Simulation summary

[vdW-DF3-opt1] rhombohedral Ga₂PdY [R3̄m]: density of electronic states g(E) within roughly 0.2 eV on either side of the Fermi level = 0.438 states/eV per atom, average Fermi velocity = 5.646 10⁵ m/s
[r2SCAN+D3(BJ)] cubic ScLuLa₆O₂ [Fm3̄m]: density of electronic states g(E) within roughly 0.2 eV on either side of the Fermi level = 0.815 states/eV per atom
[r2SCAN meta-GGA] VTaNbC3 [Imm2]: density of electronic states g(E) within roughly 0.2 eV on either side of the Fermi level = 0.433 states/eV per atom, direction-averaged Drude plasma frequency = 6.121 eV, direction-averaged ρλ = 7.987 10⁻¹⁶ Ω m²
[HSE03] tetragonal Ni₂IrY₃ [P4/mmm] (remark: doubtful): density of electronic states g(E) within roughly 0.2 eV on either side of the Fermi level = 0.494 states/eV per atom
[r2SCAN meta-GGA] rhombohedral CoRu₃La₂ [R3̄m]: density of electronic states g(E) within roughly 0.2 eV on either side of the Fermi level = 0.813 states/eV per atom, spin polarisation near the Fermi level = -29.34 %, maximum spin magnetic moment on a single atom = 1.688 μB
[DFT-LDA] tetragonal Bi₃GaMn₂ [P4̄m2]: density of electronic states g(E) within roughly 0.2 eV on either side of the Fermi level = 0.674 states/eV per atom, spin polarisation near the Fermi level = -41.25 %, maximum spin magnetic moment on a single atom = 3.559 μB
[DFT (PBEsol)] rhombohedral AlMgSr₂ [R3m], lattice parameters set to Sr₂MgZn values: density of electronic states g(E) within roughly 0.2 eV on either side of the Fermi level = 1.025 states/eV per atom, average Fermi velocity = 3.113 10⁵ m/s, direction-averaged Drude plasma frequency = 3.197 eV, in-plane Drude plasma frequency = 3.035 eV, c-axis Drude plasma frequency = 3.498 eV, direction-averaged ρλ = 18.24 10⁻¹⁶ Ω m²
[r2SCAN meta-GGA] Ba2SrInN [P4/mmm]: density of electronic states g(E) within roughly 0.2 eV on either side of the Fermi level = 1.218 states/eV per atom, direction-averaged Drude plasma frequency = 2.996 eV, in-plane Drude plasma frequency = 2.811 eV, c-axis Drude plasma frequency = 3.336 eV, direction-averaged ρλ = 18.63 10⁻¹⁶ Ω m², ρλ figure of merit for basal-plane transport = 21.36 10⁻¹⁶ Ω m²
[DFT-LDA] rhombohedral Au₂NiSr [R3m]: density of electronic states g(E) within roughly 0.2 eV on either side of the Fermi level = 0.545 states/eV per atom, average Fermi velocity = 5.103 10⁵ m/s
[LAK] Pd2NiSn [Fm-3m]: density of electronic states g(E) within roughly 0.2 eV on either side of the Fermi level = 0.610 states/eV per atom, average Fermi velocity = 5.810 10⁵ m/s
[HSE06 hybrid DFT] orthorhombic Ga₂W [Cmcm]: density of electronic states g(E) within roughly 0.2 eV on either side of the Fermi level = 0.158 states/eV per atom, Voigt–Reuss–Hill shear modulus = 117.1 GPa, VRH Young's modulus = 288.8 GPa, Voigt-Reuss-Hill Poisson ratio ν_VRH = 0.233, longitudinal sound velocity vl (polycrystalline) = 5.325 km/s, aggregate shear-wave velocity VS = 3.142 km/s
[DFT (PBEsol)] trigonal Nb₃TaCN₃ [P3m1]: density of electronic states g(E) within roughly 0.2 eV on either side of the Fermi level = 0.349 states/eV per atom, Voigt–Reuss–Hill shear modulus = 55.54 GPa, VRH Young's modulus = 154.6 GPa, C11 = 292.5 GPa, C12 = 172.4 GPa, C13 = 197.7 GPa
[r2SCAN+rVV10] rhombohedral GaIr₃Sc₂ [R3̄m]: density of electronic states g(E) within roughly 0.2 eV on either side of the Fermi level = 0.616 states/eV per atom
[r2SCAN meta-GGA] TaNbVN3 [Cm]: density of electronic states g(E) within roughly 0.2 eV on either side of the Fermi level = 0.084 states/eV per atom
[r2SCAN meta-GGA] Mg2Hf2AsP3 [Pm], at 1.5 GPa: density of electronic states g(E) within roughly 0.2 eV on either side of the Fermi level = 0.133 states/eV per atom
[HSE06 hybrid DFT] tetragonal Cu₃Ti₂Mg [P4/mmm]: density of electronic states g(E) within roughly 0.2 eV on either side of the Fermi level = 0.468 states/eV per atom, spin polarisation near the Fermi level = -3.98 %, maximum spin magnetic moment on a single atom = 0.817 μB
[r2SCAN+SOC] TaHfMo2P4 [Amm2]: density of electronic states g(E) within roughly 0.2 eV on either side of the Fermi level = 0.295 states/eV per atom
[r2SCAN meta-GGA] Y3Co2Zn [P4/mmm]: density of electronic states g(E) within roughly 0.2 eV on either side of the Fermi level = 0.632 states/eV per atom, spin polarisation near the Fermi level = 12.19 %, maximum spin magnetic moment on a single atom = 1.416 μB
[r2SCAN+rVV10] tetragonal Pd₂CaPSi [I4mm]: density of electronic states g(E) within roughly 0.2 eV on either side of the Fermi level = 0.412 states/eV per atom
[r2SCAN meta-GGA] rhombohedral InB₄NSb₄ [R3m]: density of electronic states g(E) within roughly 0.2 eV on either side of the Fermi level = 0.058 states/eV per atom
[DFT-LDA] MnAl [Pm-3m], -0.8% biaxial strain in the (110) plane: density of electronic states g(E) within roughly 0.2 eV on either side of the Fermi level = 1.089 states/eV per atom, average Fermi velocity = 2.698 10⁵ m/s, spin polarisation near the Fermi level = -82.23 %, maximum spin magnetic moment on a single atom = 1.746 μB, mean in-plane normal stress in the tension-positive convention = -2.814 GPa [experimental value: unstrained MnAl (τ, P4/mmm): ordered moment 1.94 μB (for Mn)]
[r2SCAN+SOC] tetragonal GaRhSr₂N [P4/mmm]: density of electronic states g(E) within roughly 0.2 eV on either side of the Fermi level = 0.592 states/eV per atom
[HSE06 hybrid DFT] tetragonal Al₂Rh₃Nb [P4/mmm], lattice parameters set to NbRh₃Ga₂ values: density of electronic states g(E) within roughly 0.2 eV on either side of the Fermi level = 0.258 states/eV per atom
[DFT-LDA] YRh3P [I4mm]: density of electronic states g(E) within roughly 0.2 eV on either side of the Fermi level = 0.534 states/eV per atom